amorphous SiO2 with 4.1 F per nm², tricarbonyl(trimethylenemethane)ruthenium adsorbed, 1.45 nm² cell by rev-vdW-DF2//r2SCAN+rVV10 (remark: not checked against measurements; one patch of a glass that a learned potential made; the slab has a lower form) → energy of molecular adsorption, with negative values meaning bound -0.58 eV
amorphous Si3N4 with 4.3 NH2 and 4.3 NH per nm², tricarbonyl(cycloheptatriene)molybdenum adsorbed on a full inhibitor layer of acetic acid (bound by AcOH + NH2* → C2H3O2* + NH3; 4.3 per nm²), 1.16 nm² cell by ωB97M-V//r2SCAN+rVV10 (remark: not checked against measurements; one patch of a glass that a learned potential made; the slab has a lower form) → energy of molecular adsorption, with negative values meaning bound -0.96 eV
clean TiN(100) surface, tricarbonyl(trimethylenemethane)ruthenium adsorbed on a full inhibitor layer of butanethiol (bound by BuSH → C4H9S* + ½ H2; 5.6 per nm²), 1.78 nm² supercell by optB88-vdW//r2SCAN+rVV10 (remark: not checked against measurements; its electronic state is in doubt; the reference layer relaxed to a lower form) → energy of molecular adsorption, with negative values meaning bound -0.41 eV
bare Cu(111), isopropoxodimethylaluminium adsorbed on a full inhibitor layer of butanethiol (bound by BuSH → C4H9S* + ½ H2; 6.1 per nm²), 1.48 nm² cell by rev-vdW-DF2//r2SCAN+rVV10 (remark: not checked against measurements) → energy of molecular adsorption, with negative values meaning bound -0.35 eV
hydroxylated m-ZrO2(-111) with 4.5 bridging OH/nm², bis(tert-butylimido)bis(dimethylamido)molybdenum adsorbed, 1.33 nm² supercell by rev-vdW-DF2//r2SCAN+rVV10 (remark: not checked against measurements; includes a rearrangement of the surface) → energy of molecular adsorption, with negative values meaning bound -1.67 eV
bare W(110), ZrCl4 adsorbed on a full inhibitor layer of aniline (bound by aniline → C6H6N* + ½ H2; 2.0 per nm²), 1.48 nm² cell by rev-vdW-DF2//r2SCAN+rVV10 (remark: not checked against measurements; the reference layer relaxed to a lower form) → energy of molecular adsorption, with negative values meaning bound -2.06 eV
clean Mo(110) surface, 2,2,6,6-tetramethyl-3,5-heptanedione (enol) adsorbed, 1.54 nm² supercell by RPBE//r2SCAN+rVV10 (remark: not checked against measurements) → energy of molecular adsorption, with negative values meaning bound 0.09 eV
amorphous Al2O3 with 7.2 OH/nm², Mo(CO)6 adsorbed on a full inhibitor layer of CF3COOH (bound by CF3COOH + OH* → C2O2F3* + H2O; 3.6 per nm²), less one molecule per cell,, 1.11 nm² supercell by HSE06-D3(BJ)//r2SCAN+rVV10 (remark: not checked against measurements; one patch of a glass that a learned potential made; the slab has a lower form) → energy of molecular adsorption, with negative values meaning bound -0.95 eV
amorphous HfO2 with 6.7 OH per nm², butanoic acid adsorbed, 1.19 nm² cell by rev-vdW-DF2//r2SCAN+rVV10 (remark: not checked against measurements; one patch of a glass that a learned potential made) → energy of molecular adsorption, with negative values meaning bound -1.33 eV
clean Ru(0001) surface, HfCl4 adsorbed on a full inhibitor layer of pivalic acid (bound by tBuCOOH → C5H9O2* + ½ H2; 3.8 per nm²), less one molecule per cell,, 1.57 nm² supercell by optB88-vdW//r2SCAN+rVV10 (remark: not checked against measurements; it binds more strongly between the inhibitors) → energy of molecular adsorption, with negative values meaning bound -0.68 eV